compound	space group	case	method	remark	result
diamond (carbon)	-	defect pair of Ge at a substitutional site and S at a substitutional site (Ge_{C}–S_{C}), charge -1, spin 1/2, about Cs symmetry, nucleus: S with 3 C at 1.71 to 1.97 Å and 1 Ge at 1.98 Å, part of the defect, 1.97 Å from the atom with the most spin	DD-PBE0 on HSE06 geometries	-	³³S quadrupolar coupling constant C_Q -18.0 MHz; atomic spin population (Voronoi partitioning) 0.260 electrons
anatase titania	I4₁/amd, #141	Ti-site Cr (Cr_{Ti}), charge +2, spin 1, about Cs symmetry, nucleus: Cr with 6 O at 1.62 to 2.06 Å, part of the defect and with the most spin	PBEsol on HSE06 geometries	a lower, rearranged state exists; the ground state is unsure; not a gapped ground state in this method	atomic spin population (Voronoi partitioning) 0.949 electrons
α-cristobalite SiO₂(101) with a single-silanol density of 4.9 nm⁻²	-	band of the umbrella of CH3 bonded to N (6 modes per cell) at the reacting site after the step Zn-O-H* + Hf(NMe2)4 → Zn-O-Hf(NMe2)3* + HNMe2 (earlier: ZnMe2 binds at O-H and loses Me as CH4, then H2O replaces the grafted group's Me with OH, releasing CH4), supercell cross-section 1.6 nm²	r²SCAN+rVV10	not checked against measurements; the product may have lower forms	IR intensity per cell with the field normal to the surface 3.0 km/mol
amorphous Ga-Zn mixed oxide with a molar Ga-to-Zn ratio of 1:1	-	Ga atom (with a share of the trapped electrons; neighbours O at 1.82, 1.90 and 2.00 Å; nearest metal Zn at 2.39 Å; 1.39 Å from the defect) at an O vacancy (charge 0; the missing O was bonded to 2 Ga and 1 Zn; nearest metals Ga at 1.4 Å, Zn at 1.8 Å, Ga at 2.0 Å, Zn at 3.1 Å and Zn at 3.2 Å)	DFT-r2SCAN	not checked against measurements; a learned potential made the glass; with the core hole its sign may differ	ΔE_B(Ga 1s, initial state) with respect to the pristine-film Ga average -0.27 eV; initial-state contribution to the Ga 1s binding energy shift, referenced to the same atom with no defect present 0.20 eV
Zn_Al defect near the interface between amorphous Al₂O₃ and the amorphous InGaZnO₄ beneath it	-	1.3 Å from interface 2 in a-Al₂O₃, coordinated by 4 O	DFT-HSE06	one site in one model	spin-only total magnetic moment of the supercell, charge state 0 1 μ_B; nearest-neighbour distance of the Zn atom (Zn–O), q = 0 1.843 Å; IAO charge on the zinc atom (q = 0) 1.55 e; maximum on-site spin moment from Hirshfeld partitioning, on O, charge state 0 0.81 μ_B
the reaction OH* → H* + O* on Si/Ti-terminated C54-TiSi2(131) (axes a < b < c)	-	-	harmonic transition-state theory on optB88-vdW//rev-vdW-DF2	the same calculation in rev-vdW-DF2 missed its lab check on barriers; the surface itself rearranges	log10 of the rate constant of the forward reaction in s⁻¹ at 200 °C 4.3; log10 of the rate constant of the forward reaction in s⁻¹ at 300 °C 5.6; log10 of the rate constant of the forward reaction in s⁻¹ at 400 °C 6.5; 300 °C reverse rate constant per site at unit coverages, log10(k/s⁻¹) 0.7
solid Cr(C10H10)(CO)3 (C10H10 has SMILES CC1=Cc2ccccc2C1)	-	molecular crystal, space group P212121, 4 formula units per primitive cell	rev-vdW-DF2	this method missed its lab check on differences between like compounds; melting and decomposition are ignored; this method overstates metal-organics' vapor pressures, on average over tenfold; this functional's sublimation energies depend on the pseudopotentials	log10 of the 25 °C saturation vapor pressure in Pa -3.1; log10 of the 75 °C saturation vapor pressure in Pa -0.3; log10 of the 125 °C saturation vapor pressure in Pa 1.9; log10 of the 175 °C saturation vapor pressure in Pa 3.5; temperature for a sublimation pressure of 1 Torr 406 K
dissociation of adsorbed CH₃NC(CH₃)NCH₂ into adsorbed CH₃NC(CH₃)NCH and H on Cu(111)	-	-	harmonic transition-state theory on RPBE//rev-vdW-DF2	-	log10 of the rate constant of the forward reaction in s⁻¹ at 200 °C 1.8; log10 of the rate constant of the forward reaction in s⁻¹ at 300 °C 3.8; log10 of the rate constant of the forward reaction in s⁻¹ at 400 °C 5.3; 300 °C reverse rate constant per site at unit coverages, log10(k/s⁻¹) 7.7; log10 of the reactive sticking probability at 300 °C -14.4
Si/Si₀.₇₅Ge₀.₂₅(001) pseudomorphic heterostructure	-	Si atom (bonded to 4 Si at 2.36 to 2.37 Å; 2.5 Å from the defect's centre; 0.7 Å into the Si from the interface) at interstitial H (charge -1; 1.9 Å into the Si from the interface) in a stack	HSE06 ΔSCF	atoms' shifts narrowly missed their lab check; one small model of the interface; the frozen core made Si's shifts 12% too large in test molecules	Si 2p BE shift vs. the same atom without the defect -0.36 eV
gas-phase product complex Co(CH₃CH(CH₃)O)(CO)₃·CH₃CHCH₂ from the protonolysis Co(CH₂CHCH₂)(CO)₃ + CH₃CH(CH₃)OH	-	2S+1 = 1	PBE0-D3(BJ)//ωB97X-D3(BJ) (ωB97X-V for some structures)	not checked against measurements	H_rel (298 K, separated reactants as zero) 29.7 kJ/mol
amorphous 1:2:1 indium-gallium-zinc oxide	-	Ga atom (bonded to 4 O; 2.93 Å from the defect) (the higher in coupling of 2 such) at an O vacancy holding one H (charge -1; as H on metal; the missing O was bonded to 2 Ga and 1 Zn; nearest metals Ga at 1.4 Å, Ga at 2.1 Å, Zn at 2.6 Å, Ga at 2.9 Å and Ga at 3.1 Å)	HSE06 on r²SCAN geometries	such values missed their lab check; a learned potential made the glass; it may ionize in a larger cell; metals trap two of the electrons, and in HSE06 such forms are almost never as stable as charge +1; the sign means little, as η is near 1	NQCC C_Q for Ga-71 11.8 MHz
Rh in place of one Ti atom 0.4 Å below the Si/Ti-terminated TiSi(210) surface	-	axes b < c < a	rev-vdW-DF2	this method missed its lab check on pure metals	substitution energy of Rh for Ti relative to bulk Rh and bulk Ti -0.06 eV; segregation energy E_seg with respect to the same type of site at a depth of 5.1 Å (negative if this site is favoured) -1.28 eV
amorphous In-Zn mixed oxide with a molar In-to-Zn ratio of 1:1	-	O atom (bonded to 2 In and 1 Zn; to 2 In and 2 Zn without the defect; 1.78 Å from the defect) at an O vacancy (charge +2; the missing O was bonded to 1 In and 2 Zn; nearest metals Zn at 2.0 Å, In at 2.1 Å, Zn at 2.4 Å, Zn at 3.4 Å and Zn at 3.4 Å)	LAK on r²SCAN geometries	such values missed their lab check; a learned potential made the glass; includes a lasting rearrangement of the glass	oxygen-17 quadrupolar coupling C_Q 3.85 MHz
solid Ce(C13H23)3 (C13H23 has SMILES C=C(C=C([CH2-])C(C)(C)C)C(C)(C)C)	-	crystal of discrete molecules packed in P-1, 2 f.u. in the primitive cell	rev-vdW-DF2	-	volumetric mass density 1.215 g/cm³
Ge dangling bond backed by two Si and one Ge near the interface of SiO₂ on relaxed Si₀.₅Ge₀.₅(001)	-	0.5 Å into the Si0.5Ge0.5 from interface 2, total charge 0, reaction: Ge-H + H′2 → Ge-H′ + HH′	r²SCAN+rVV10 + transition-state theory with a kT/h prefactor	one path at one site in one model; the same calculation in HSE06 missed its lab check	log₁₀ of the forward reaction rate (s⁻¹) including zero-point energy at 125 °C -13.9; log₁₀ of the forward reaction rate (s⁻¹) including zero-point energy at 400 °C -2.7; log10 of the ZPE-corrected reverse rate constant in s⁻¹ at 125 °C -13.9; log10 of the ZPE-corrected reverse rate constant in s⁻¹ at 400 °C -2.7
cubic gallium(III) phosphide	-	interstitial B atom (Bᵢ)	r²SCAN with HSE06 band edges	a lower state may be missing; a further charge may be stable	minimum stable charge state -1 e
freestanding monolayer h-BN with Ag substituted at the N site	-	-	DFT-HSE06	such sites, shapes and spins missed their lab check	net magnetic moment from spin at q = +2 0.0 μ_B; nearest-neighbor Ag–B distance in charge state +2 2.27 Å; q_Bader(Ag), charge state +2 0.15 e; net magnetic moment from spin at q = +1 1 μ_B; nearest-neighbor Ag–B distance in charge state +1 2.36 Å; q_Bader(Ag), charge state +1 -0.01 e
reaction Ti(CH3)2Cp2* → Ti(cyclo[CCHCHCHCH])(CH3)2(Cp)* + H* on Si/Ti-terminated Ti5Si3(0001)	-	-	harmonic transition-state theory on r²SCAN+rVV10//rev-vdW-DF2	the same calculation in rev-vdW-DF2 missed its lab check on barriers; run without spin, with rev-vdW-DF2's change with spin added; the program warned about an electronic state; the barrier may be too low, as DFT didn't follow the whole path	log10 of the rate constant of the forward reaction in s⁻¹ at 200 °C 7.9; log10 of the rate constant of the forward reaction in s⁻¹ at 300 °C 8.7; log10 of the rate constant of the forward reaction in s⁻¹ at 400 °C 9.3; log10 of the reactive sticking probability at 300 °C 0.0
6-atom In cluster on β-Si₃N₄(10-10) with 4.5 NH₂ and 4.5 NH per nm²	-	lowest-energy flat-lying configuration	r²SCAN+rVV10	the flat form may be barely stable, or a saddle; the flat form isn't level	shortest In-In bond length in the cluster 2.86 Å; minimum distance to surface H atoms 2.55 Å; sum of the Bader charges of the cluster atoms 0.14 e; Hirshfeld net spin population N↑ − N↓ of the cluster 0.0 μ_B; adhesion energy relative to the free cluster frozen in its supported geometry (positive = bound) 1.50 eV
zinc-blende CdTe	F-43m	vacancy of Cd next to a vacancy of Te, charge 0, atom: Cd with 4 Te at 2.79 to 2.87 Å, 4.5 Å from the defect	r²SCAN ΔSCF	such values missed their lab check, which had only other elements	Cd 3d binding energy shift with respect to the pristine bulk -0.25 eV; initial-state term of ΔE_B(Cd 3d) (defective minus perfect crystal) -0.26 eV; final-state contribution to the Cd 3d core-level shift relative to the perfect crystal 0.01 eV
one additional S atom incorporated in an amorphous TiSi matrix	-	single cell, most stable site, neighbours Ti 2.36, 2.39, 2.41, 2.43, 2.50 Å, no ZPE	DFT-r2SCAN	not checked against measurements; a site's energy may be too low, if the glass itself settled; a most stable site has a host atom moved to another place, and a lower one may have been missed; a learned potential made the glass	lowest site solution energy per atom referenced to gaseous S₂ in its triplet state -2.09 eV
gaseous ZnCl2(OH2)	-	name: aquadichlorozinc	binary-encounter-Bethe (BEB) theory on G0W0 levels//ωB97X-D3(BJ)	not checked against measurements	electron-impact ionization rate constant (Maxwellian EEDF, T_e = 2 eV) 2.4e-16 m³/s; electron-impact ionization rate constant (Maxwellian EEDF, T_e = 3 eV) 2.3e-15 m³/s; electron-impact ionization rate constant (Maxwellian EEDF, T_e = 5 eV) 1.6e-14 m³/s; electron-impact ionization rate constant (Maxwellian EEDF, T_e = 10 eV) 8.2e-14 m³/s
bare Ta(110)	-	ordered monolayer of the thiol C12H10S (R-SH → RS* + ½ H2, R = biphenyl-4-yl)	BEEF-vdW on rev-vdW-DF2 geometries	not checked against measurements; a small difference, which magnifies errors	incremental reaction energy per added molecule (4.35 → 5.21 nm⁻², negative if exothermic) 0.6 eV
amorphous Ga-Zn mixed oxide with a molar Ga-to-Zn ratio of 1:2	-	O atom (bonded to 4 Zn; 3.32 Å from the defect) at interstitial H (charge -1; as H on metal; nearest metals Zn at 1.6 Å, Zn at 1.8 Å, Ga at 3.2 Å, Ga at 3.4 Å and Zn at 3.5 Å)	HSE06 on r²SCAN geometries	such values missed their lab check; a learned potential made the glass; usually not the lowest form at this charge; includes a lasting rearrangement of the glass	oxygen-17 quadrupolar coupling C_Q 1.60 MHz
polar orthorhombic (Pca21) HfO2 with C on 1.56% of the anion sites and compensating vacancies on 1.56% of the O sites	-	stress-free, Hf32CO62 cell, uniform polarization reversal with oxygen crossing the cation planes, through Pbcm	DFT-PBEsol	not checked against measurements	energy barrier for polarization reversal 188.3 meV per formula unit; total energy change on polarization reversal with the dopant configuration frozen 0.2 meV per formula unit; switched charge density along c divided by two (P_s) 73.8 μC/cm²
moly disilicide (MoSi₂)	P6₂22, #180	decohesion between adjacent (10-11) planes, C40-type structure, one atomic plane shared out between the two cleavage faces, with Si outermost on both	DFT-r2SCAN	treated as a metal, though r2SCAN gives it a small gap	longitudinal modulus along the plane normal 443 GPa
gas-phase dissociative ionization e⁻ + Me2NNH2 → NMe2⁺ (rearranged) + NH2 + 2 e⁻	-	parent molecule: 1,1-dimethylhydrazine	PBE0-D3(BJ)//ωB97X-D3(BJ)	-	thermochemical threshold at 0 K 8.37 eV
the reaction HCHO* → HCO* + H* on Ir(111) precovered with 2.9 CH2CHCH2 per nm²	-	1.03 nm² cell	RPBE//rev-vdW-DF2	the saddle is mainly another motion than the bond's breaking; the clean surface's value is doubtful	TS energy shift, covered minus clean surface, gas-referenced 0.36 eV
H loss from SiH₂Cl₂* to give SiHCl₂* and H* on the Si-terminated (112) facet of tetragonal-phase WSi₂ already carrying 14.5 F adatoms per nm²	-	cell cross-section 1.24 nm^2	r²SCAN+rVV10//rev-vdW-DF2	the same calculation in rev-vdW-DF2 missed its lab check on clean surfaces' barriers; the layer has a lower arrangement that the search missed; the surface itself rearranges; counts from the reactant's rearranged layer; may include a further rebuilding of the surface	energy of the activated complex relative to the reactant in the gas phase 0.63 eV; TS energy shift, covered minus clean surface, gas-referenced 0.72 eV
SiO2 on 4H-SiC(1-100)	-	O atom (bonded to 1 C at 1.44 Å and 1 Si at 1.62 Å with an angle of 122°; 2.6 Å from the defect's centre; 1.0 Å into the amorphous SiO2 from the interface) at a Si dangling bond (backed by three C) (charge 0; spin moment 1 μB; 0.4 Å into the 4H-SiC from the interface) in a stack	r²SCAN ΔSCF on HSE06 geometries	atoms' shifts narrowly missed their lab check; one small model of the interface; the mean of any spin-split line	O 1s BE shift vs. the same atom without the defect -0.12 eV
a Si dangling bond (backed by three Si) near the interface of SiO2 on Si(001)	-	0.7 Å into the Si from interface 2, total charge +1, reaction: Si-H → bare Si + H on a nearby anion	HSE06 + transition-state theory with a kT/h prefactor	one path at one site in one model; this method missed its lab check	log10 of the ZPE-corrected reverse rate constant in s⁻¹ at 125 °C 10.1; log10 of the ZPE-corrected reverse rate constant in s⁻¹ at 400 °C 11.5
gas-phase oxygen atom transfer reaction IrCl(CO)₂ + N₂O → IrOCl(CO)₂ + N₂	-	-	ωB97X-D3(BJ)	a ground state's spin is unsure	ΔS_rxn at 298 K and 1 bar 9.8 J/(mol K); ZPE contribution to the enthalpy of reaction -11.2 kJ/mol